Computed values

| Crystal | Symmetry | Theory | Remark | Result |
|---|---|---|---|---|
| hexagonal Tc2Ir7C | P-6m2 | r²SCAN | - | net magnetic moment μ 0.00 Bohr magnetons per atom |
| tetragonal HoAlGeO | P4/nmm | r²SCAN | 4f moments left out | net magnetic moment μ 0.00 Bohr magnetons per atom |
| NaGaOSe | R3m | r²SCAN | - | cell volume per atom 22.7 A^3/atom |
| orthorhombic Ca2YAgSe4 | Cmmm | r2SCAN+rVV10 | without LO-TO splitting | ω_max(Γ) 252 cm⁻¹ |
| trigonal K3Au2C6 | P-3m1 | r2SCAN+rVV10, for the best-conducting or the mean polarisation | - | E_pl of the lowest plasmon mode (best-conducting or average polarization) 1.57 eV |
| cubic LiRh2Ge | Fm-3m | PBEsol, harmonic | - | minimum PBEsol ω_opt at Γ (< 0 if imaginary) 206 cm⁻¹; highest Γ-point phonon frequency without LO-TO splitting (PBEsol) 466 cm⁻¹; lowest phonon frequency at cell-doubling q-points (PBEsol, negative if imaginary) 123 cm⁻¹; largest imaginary phonon frequency from PBEsol (shown as negative, 0 if none) 0 cm⁻¹; maximum phonon frequency (PBEsol) 467 cm⁻¹; average phonon wavenumber in GGA-PBEsol 246 cm⁻¹ |
| hexagonal LiScB2C2 | P-6m2 | r²SCAN | - | frequency of the lowest Γ-point optical mode 272 cm⁻¹; highest Γ-point phonon frequency without LO–TO splitting 1055 cm⁻¹ |
| rhombohedral Ba2HfSbO6 | R3m | r²SCAN | - | cell volume per atom 15.0 A^3/atom |
| cubic TbThPbBi | F-43m | r2SCAN+rVV10 | 4f moments left out | net magnetic moment μ 0.17 Bohr magnetons per atom |
| orthorhombic Na2BeCl4 | Pna21 | r2SCAN, of the electrons alone, at long wavelengths | - | refractive index 1.545; Δn 0.011 |
| cubic Ti2OsRh | Fm-3m | GGA-PBEsol | - | formation enthalpy -0.70 eV per atom |
| K3NaF4 | R-3m | r²SCAN | - | density 2.63 g/cm^3; formation energy ΔE_cp relative to the most competing phases 56 meV atom⁻¹; atomization energy per atom 3.77 eV per atom |